Calculated properties

r2SCAN gives Be$_{6}$Si$_{4}$CO$_{12}$ in I$\bar{4}$3m a D$_{calc}$ of 3.01 g cm⁻³, an E$_{hull}$ (compound itself excluded from the hull) of 71 meV per atom and an atomisation energy per atom of 6.32 eV per atom.
r2SCAN gives Ce$_{2}$Ta$_{3}$Nb$_{3}$S$_{12}$ (cerium tantalum niobium sulfide) in P$\bar{6}$2m a D$_{calc}$ of 5.93 g cm⁻³, an E$_{hull}$ (compound itself excluded from the hull) of -3 meV per atom and an atomisation energy per atom of 5.94 eV per atom.
r²SCAN+rVV10 gives Cu$_{2}$B$_{3}$N$_{3}$I$_{2}$ in P321 a D$_{calc}$ of 4.41 g cm⁻³ and an atomisation energy per atom of 5.34 eV per atom.
r²SCAN+rVV10 gives aluminum antimonide (AlSb) in P4$_{2}$/mnm a D$_{calc}$ of 4.03 g cm⁻³, an E$_{hull}$ (compound itself excluded from the hull) of 84 meV per atom and an atomisation energy per atom of 3.42 eV per atom. In experiments on AlSb (F-43m), the cohesive energy is 160 kcal/mol, or 3.47 eV per atom. In experiments on AlSb (sphalerite, F-43m), the density is 4.218 g/cm³.
r²SCAN+rVV10 predicts that Hg4MoO5 in P2/c has a D$_{calc}$ of 9.13 g cm⁻³, an E$_{hull}$ (compound itself excluded from the hull) of 49 meV per atom and an atomisation energy per atom of 3.34 eV per atom.
r²SCAN+rVV10 gives CrBS3 in R-3c a D$_{calc}$ of 3.30 g cm⁻³, an E$_{hull}$ (compound itself excluded from the hull) of 85 meV per atom and an atomisation energy per atom of 4.53 eV per atom.
r2SCAN gives intermetallic Au$_{2}$Be$_{3}$ in Cmcm a D$_{calc}$ of 11.65 g cm⁻³, an E$_{hull}$ (compound itself excluded from the hull) of 42 meV per atom, an atomisation energy per atom of 3.74 eV per atom and a D(E$_{F}$) of 0.22 per eV per atom.
PBEsol predicts that Hf$_{3}$BeB$_{5}$ (hafnium beryllium boride) in P$\bar{6}$2m has a D$_{calc}$ of 10.91 g cm⁻³, an E$_{hull}$ (compound itself excluded from the hull) of -16 meV per atom and a D(E$_{F}$) of 0.18 per eV per atom.
r²SCAN+rVV10 gives Hf3C2Te in P63/mmc a D$_{calc}$ of 12.17 g cm⁻³, an E$_{hull}$ (compound itself excluded from the hull) of 25 meV per atom, an atomisation energy per atom of 7.34 eV per atom and a D(E$_{F}$) of 0.15 per eV per atom.
r²SCAN+rVV10 predicts that KSi$_{3}$As$_{3}$ in Pmn2$_{1}$ has a D$_{calc}$ of 3.26 g cm⁻³, an E$_{hull}$ (compound itself excluded from the hull) of 31 meV per atom and an atomisation energy per atom of 3.80 eV per atom.
r2SCAN predicts that intermetallic RuAl$_{2}$ in P6$_{2}$22 has a D$_{calc}$ of 6.23 g cm⁻³ and an atomisation energy per atom of 5.24 eV per atom. Measurements on RuAl2 (Fddd) find a density of 6.206 g/cm³ (X-ray).
r2SCAN gives LiY$_{6}$Al$_{3}$S$_{14}$ (lithium yttrium aluminum sulfide) in P3 a D$_{calc}$ of 3.60 g cm⁻³, an E$_{hull}$ (compound itself excluded from the hull) of 20 meV per atom and an atomisation energy per atom of 5.27 eV per atom.